DFT results

Q: What does r2SCAN+U give for α-MnO2?
A: The energy of the FM state above the lowest magnetic order (collinear or noncollinear) is 21 meV per magnetic atom.